Compound  Space group  Functional  Result
ErYCu2O2S2  P4mm  DFT-r2SCAN  basal-plane hole effective mass 0.90 m_0; m*h,∥c 3.8 m_0
Tl2PbTcCl8  P-1  r²SCAN+rVV10  m*h (11° off [1−10]) 2.4 m_0; effective mass of holes at 5° to the c-axis 12 m_0; m*h (20° off [110]) 17 m_0